{"formula": "CdI", "sg": "P63/mmc", "case": "temperature: 300", "xc": "Boltzmann equation in PET-MAD, on a structure that the potential relaxed and DFT didn't", "mean width of the phonons, as a share of their frequency, at 300 K by the Boltzmann equation in a learned potential [%]": 8.51}
{"formula": "Mg7Mn3V3O13", "sg": "R3", "case": "temperature: 300", "xc": "Boltzmann equation in PET-OMat, on a structure that the potential relaxed and DFT didn't", "mean width of the phonons, as a share of their frequency, at 300 K by the Boltzmann equation in a learned potential [%]": 1.51, "share of the heat-carrying phonons' scattering that is by four-phonon collisions at 300 K by the Boltzmann equation in a learned potential [%]": 4.3, "free path beyond which half of the heat is carried at 300 K by the Boltzmann equation in a learned potential [nm]": 43.2}
{"formula": "RbAgMgTe2", "sg": "Pnma", "case": "temperature: 300", "xc": "Boltzmann equation in PET-MAD, on a structure that the potential relaxed and DFT didn't", "mean width of the phonons, as a share of their frequency, at 300 K by the Boltzmann equation in a learned potential [%]": 9.49}
{"formula": "Th2CN4", "sg": "Cmce", "case": "temperature: 300", "xc": "Boltzmann equation in PET-MAD, on a structure that the potential relaxed and DFT didn't", "mean width of the phonons, as a share of their frequency, at 300 K by the Boltzmann equation in a learned potential [%]": 21.55}
{"formula": "RbInReO4Br3", "sg": "P1", "case": "temperature: 300", "xc": "Boltzmann equation in PET-MAD, on a structure that the potential relaxed and DFT didn't", "mean width of the phonons, as a share of their frequency, at 300 K by the Boltzmann equation in a learned potential [%]": 36.46}
{"formula": "Sn3As3P", "sg": "I2_13", "case": "temperature: 300", "xc": "Boltzmann equation in PET-MAD, on a structure that the potential relaxed and DFT didn't", "mean width of the phonons, as a share of their frequency, at 300 K by the Boltzmann equation in a learned potential [%]": 0.49, "share of the heat-carrying phonons' scattering that is by four-phonon collisions at 300 K by the Boltzmann equation in a learned potential [%]": 11.4, "free path beyond which half of the heat is carried at 300 K by the Boltzmann equation in a learned potential [nm]": 202.2}